Computed values

Ba2ZnSe2F2 [P-4m2, no. 115] by r2SCAN => E(VB) − E(VB−1) 0.00 eV
CrFeRuGe [F-43m, no. 216] by r2SCAN => L* (CIELAB colour) 80, a* value 1, CIELAB b* (+ yellow, − blue) 1, CIELAB chroma C* 1
SrCuIrO5 [C2/c, no. 15] by r2SCAN+U => Fermi-level density of states g(EF) in the presence of SOC 0.12 per eV per atom
MoRh2Cu [I4/mmm, no. 139] by r2SCAN => optical reflectivity R at 450 nm 64 %, optical reflectivity R at 550 nm 60 %, optical reflectivity R at 633 nm 60 %, optical reflectivity R at 650 nm 60 %
YPdPt2Si2 [P-3m1, no. 164] by r2SCAN => silicon 3p occupation number per atom 2.9, occupied Si 3p band centre relative to EF -4.55 eV
Ba4Ta3VO12 [Im-3m, no. 229] by r2SCAN => spin-wave bandwidth 151 meV
Cs3SnSb3 [Cm, no. 8] by r2SCAN+rVV10 => average Bader volume of Cs 42.7 Å^3, average Bader volume of Sn 37.3 Å^3, average Bader volume of Sb 47.3 Å^3
ZrNi2Zn [P63/mmc] by r2SCAN => zirconium 4d occupation number per atom 3.3, occupied Zr 4d band centre relative to EF -2.47 eV, nickel 3d occupation number per atom 8.9, occupied Ni 3d band centre relative to EF -2.04 eV, zinc 3d occupation number per atom 9.9, occupied Zn 3d band centre relative to EF -7.33 eV
Ta3W5 [P4/mmm, no. 123] by r2SCAN => average interband contribution to Im(ε) in the 800–2500 nm range 32
CsCu2Br2Cl [Cmcm, no. 63] by r2SCAN+rVV10 => hole effective mass along a 4.1 m_e, b-axis hole effective mass 5.0 m_e, effective mass of holes in the c direction 6.4 m_e
Ba2RhIrIn4 [Amm2] by r2SCAN => indium 5s occupation number per atom 1.3, occupied In 5s band centre relative to EF -5.59 eV, indium 5p occupation number per atom 2.2, occupied In 5p band centre relative to EF -2.59 eV
Ti10AuSb5 [I422, no. 97] by r2SCAN => small-sphere absorption in water over the 400–700 nm range 16 μm²/μm³, small-sphere absorption in water over the 700–1350 nm range 5.9 μm²/μm³